Calculated properties

revPBE+D3(BJ) predicts that antifluorite Li₂S (Fm3̄m, cubic) ((110) plane strained biaxially by +1.2%) has an E_strained − E_unstrained of 1.393 meV per atom and a mean in-plane normal stress in the tension-positive convention of 1.307 GPa.

PET-OMAD-S (machine-learned potential) gives RuFe₃C₄ (R3, rhombohedral) ((112̄0) plane strained biaxially by -1.5%) an E_strained − E_unstrained of 6.173 meV per atom and a mean in-plane normal stress in the tension-positive convention of -7.636 GPa.

EAM (force field) gives ordered W₀.₇₅Mo₀.₂₅Fe₂ (P3m1, trigonal) ((101̄0) plane strained biaxially by +1%) an E_strained − E_unstrained of 3.172 meV per atom and a mean in-plane normal stress in the tension-positive convention of 3.915 GPa.

PBE gives Rb₂NiTe₂ (Immm, orthorhombic) ([100], [010] shear strain component = +3%) an E_strained − E_unstrained of 1.313 meV per atom and a shear stress of 0.402 GPa.